the reaction AlCl3* → AlCl2* + Cl* on Al/Ni-terminated NiAl(110) precovered with 3.0 Me-amd per nm² (1.64 nm² cell, Me-amd: N,N'-dimethylacetamidinate) was studied in harmonic transition-state theory on r²SCAN+rVV10//rev-vdW-DF2 (remark: the same calculation in rev-vdW-DF2 missed its lab check on clean surfaces' barriers; any barrier to entering the layer is left out; may be too fast, as any rise to the separated fragments isn't counted), where its log10 γ (reaction probability per gas-phase collision with the surface, no blocking by the layer, 300 °C) equals 0.0.
Within ωB97M-V/SMD//B3LYP-D4, the wet-etch step in which H3PO4 in water breaks the Al-P bond of the AlP cluster model Al(OH)2(H2O)-PH2 (3 additional explicit waters, etchant concentration 1 mol/L, via initial coordination of the entering group to the metal) (remark: this method missed its lab check; the metal has fewer neighbors than in many solids, so may react far more easily than its film; the metal may hold too few waters; ωB97M-V's barriers on metals are below measured ones) is found to have a free energy of activation ΔG_act (25 °C, max. rise from reactants or any prior minimum) of 32.1 kJ mol⁻¹ and a log10 of the Eyring rate constant per bond (s⁻¹) at 25 °C and 1 M etchant of 7.2.